{"compound": "reaction MoCp(CO)2(NO)* + O* → Mo(cyclo[CCHCHCHCH])(CO)2(NO)* + OH* on Mo(111)", "method": "harmonic transition-state theory on r²SCAN+rVV10//rev-vdW-DF2", "remark": "the same calculation in rev-vdW-DF2 missed its lab check on barriers; an adsorbate's ring lies on the surface, and has nearly left its metal; further bonds break past the saddle", "log10 of the forward rate coefficient in s⁻¹ per surface site at 200 °C, for unit coverages of the reactants": 0.9, "log10 of the forward rate coefficient in s⁻¹ per surface site at 300 °C, for unit coverages of the reactants": 3.0, "log10 of the forward rate coefficient in s⁻¹ per surface site at 400 °C, for unit coverages of the reactants": 4.5}
{"compound": "Si(100)-(2×1), with one F on each dimer atom", "system": "one impact of a neutral 75 eV Ar atom, incident along the normal, aimed at a point 0.1 Å from the highest atom, which is F, on a line that passes 0.11 Å from F 1.5 Å above the top and 0.60 Å from Si at the top, slab at 0 K", "method": "r²SCAN", "remark": "not checked against measurements; an atom ended towards the impact's periodic image; the slab is thin for this impact; not converged with the k-mesh; one trajectory, not a mean", "net energy change of the relaxed slab plus any departed species at rest, relative to the pristine slab and the free projectile [eV]": 17.50}
{"compound": "polar orthorhombic (Pca21) Hf0.5Zr0.5O2", "system": "(011) film at +1% biaxial strain, one quasi-random Hf16Zr16O64 cell, lowest unconstrained path found for polarization reversal in 32 formula units", "method": "HSE06 on r²SCAN+rVV10 geometries", "remark": "the saddle is unconfirmed", "calculated bandgap (at the transition state) [eV]": 5.86}
{"compound": "a-SiO2 (4.1 F/nm²)", "system": "etch step (*O)3SiF + ClF3(g) → (*O)2SiF2 + *OClF2 (ClF3 breaking the Si-O back bond), cleavage of the 1.64 Å bond of the Si initially coordinated by F at 1.56 Å and O at 1.61, 1.62 and 1.64 Å, cell area 1.45 nm²", "method": "transition-state theory on HSE06-D3(BJ)//r²SCAN+rVV10 with a ωB97M-V cluster correction", "remark": "r2SCAN+rVV10 missed its lab check on barriers; a lower path may exist; one patch of a glass that a learned potential made; one site of one small amorphous model; the surface is metastable, as it has a lower form", "decadic logarithm of the barrier-crossing frequency per vacant site in s⁻¹ from the gas at 1 Torr and 25 °C": -11.5, "decadic logarithm of the barrier-crossing frequency per vacant site in s⁻¹ from the gas at 1 Torr and 250 °C": -6.4, "decadic logarithm of the barrier-crossing frequency per vacant site in s⁻¹ from the gas at 1 Torr and 600 °C": -3.4, "log10 of the forward rate constant (s⁻¹) at 25 °C, starting from the adsorbed reactant": -5.9, "log10 of the forward rate constant (s⁻¹) at 250 °C, starting from the adsorbed reactant": 1.6, "log10 of the forward rate constant (s⁻¹) at 600 °C, starting from the adsorbed reactant": 5.5}
{"compound": "single In adatom on clean TiC(100)", "method": "RPBE", "remark": "the same calculation in r2SCAN+rVV10 missed its lab check on metal adatoms", "adsorption energy relative to the free atom (negative = bound) [eV]": -1.686}
{"compound": "gaseous RuH(SiH3O)F4", "method": "ωB97X-D3(BJ)", "remark": "spin-contaminated; a species has a lower, rearranged form", "net dipole moment [D]": 3.51}
{"compound": "AlAs", "space_group": "F-43m", "system": "B on Al's site at the Al core of the 90° Shockley partial, Burgers vector 1/6⟨112⟩, line along ⟨110⟩, glide plane (111), core structure: glide set, with the double-period reconstruction, one defect per 16.1 Å of line", "method": "r²SCAN", "remark": "not checked against measurements", "+1/0 charge-state transition energy at the dislocation core, referenced to the bulk valence band edge [eV]": 0.83}
{"compound": "amorphous Ga-Zn oxide (Ga:Zn = 5:1)", "system": "O atom (neighbours Ga at 1.85 Å (which has 4 O), Ga at 1.90 Å (4 O), Ga at 1.94 Å (3 O); 2.88 Å from the defect) at an O vacancy (charge 0; the missing O was bonded to 2 Ga and 1 Zn; nearest metals Ga at 1.6 Å, Ga at 1.7 Å, Zn at 2.6 Å, Ga at 3.0 Å and Ga at 3.3 Å)", "method": "r²SCAN with half a core hole", "remark": "such values missed their lab check; a learned potential made the glass", "shift in the O K-edge absorption threshold with respect to the same atom without the defect [eV]": -0.39, "shift of the intensity-weighted mean energy of the O K-edge absorption vs. the same atom with the defect absent [eV]": -0.03}
{"compound": "aluminum antimonide", "space_group": "F-43m, no. 216", "system": "Sb primary knock-on atom (PKA), individual trajectory, 144-atom cell, T = 0 K, struck atom bound to 4 Al atoms and given 10.9 eV of kinetic energy, directed about 3° from [-1-1-1] and 3° from the direction of a bonding partner, Al atom 2.7 Å forward along the recoil axis at a lateral offset of 0.1 Å", "method": "r²SCAN molecular dynamics", "PE at 76.98 fs, referenced to the perfect lattice [eV]": 6.78, "PE at 113.46 fs, referenced to the perfect lattice [eV]": 8.58, "PE at 170.18 fs, referenced to the perfect lattice [eV]": 9.02, "PE at 257.84 fs, referenced to the perfect lattice [eV]": 8.60, "PE at 384.45 fs, referenced to the perfect lattice [eV]": 6.46, "PE at 574.37 fs, referenced to the perfect lattice [eV]": 7.56}
{"compound": "a-HfO2 on a-In3GaZn2O8", "system": "In atom (bonded to 5 O at 2.11 to 2.25 Å; 2.4 Å from the defect's centre; 0.1 Å into the amorphous In3GaZn2O8 from the interface) at an O vacancy (charge +2; 0.7 Å into the amorphous In3GaZn2O8 from the interface) in a stack", "method": "PBEsol ΔSCF on HSE06 geometries", "remark": "atoms' shifts narrowly missed their lab check; one small model of the interface", "contribution of final-state screening to the indium 3d XPS shift compared with the same atom without the defect [eV]": -0.04}
{"compound": "C-substituted cubic BN (F-43m) ([C] = 5.3×10²¹ cm⁻³, 6.25% of N sites)", "system": "neutral dopants in a periodic supercell, undoped r2SCAN lattice parameters, without SOC", "method": "TASK on r²SCAN geometries", "remark": "the same calculation in HSE06 missed its lab check", "calculated carrier-induced bandgap shift at matched hole density (undoped host, uniform neutralising background) [eV]": 0.115, "optical mass of the pristine host at the same hole density with compensating jellium [mₑ]": 0.729, "unscreened plasma energy of the undoped host at the same hole concentration with a jellium background [eV]": 3.17}
{"compound": "the gas-phase dissociative electron attachment e⁻ + TeH(NHtBu) → Te(NHtBu)⁻ + H", "method": "r²SCAN-D4//ωB97X-D3(BJ)", "remark": "not checked against measurements", "thermodynamic threshold energy at 0 K [eV]": 0.95}
{"compound": "δ-Ni2Si(100) slab in which one Si atom 0.6 Å below the Ni-terminated surface is replaced by Nb", "system": "shortest axis b, longest axis c", "method": "rev-vdW-DF2", "remark": "this method missed its lab check on pure metals; the clean slab may be magnetic", "formation energy of substitutional Nb on the Si site (referenced to the elemental solids) [eV]": 1.75}
{"compound": "wurtzite Al0.75Sc0.25N with Zn on 4.17% of the cation sites and Zr on 4.17% of the cation sites", "system": "stress-free, one quasi-random Al32Sc12Zr2Zn2N48 cell, uniform polarization reversal through the layered hexagonal structure", "method": "GGA-PBEsol", "remark": "the same calculation in r2SCAN+rVV10 missed its lab check; real films switch at far lower fields", "ideal coercive field from the steepest point of the switching energy profile, forward [MV/cm]": 10.3, "E_c,int from the path's maximum slope, backward direction [MV/cm]": 10.0}
{"compound": "gaseous Pt(CH3CH2O)F5", "method": "PW6B95-D3(BJ)//ωB97X-D3(BJ)", "remark": "the singlet is spin-contaminated, so the true gap may be twice this; strong spin-orbit coupling is left out", "E(singlet) − E(triplet) [kJ/mol]": 3.7}
{"compound": "α-alumina", "system": "complex formed by a C substitutional on Al and a Zr substitutional on Al, charge +1, spin 1/2, about C3 symmetry, nucleus: Al with 6 O at 1.82 to 2.14 Å, 3.19 Å from the atom with the most spin, mean of 3 alike", "method": "PBEsol on HSE06 geometries", "remark": "this charge is never the stable one; the isotropic part lacks core polarization", "²⁷Al isotropic hyperfine coupling constant [MHz]": 16.4, "²⁷Al dipolar hyperfine coupling b (A_∥ = a_iso + 2b) [MHz]": 1.47}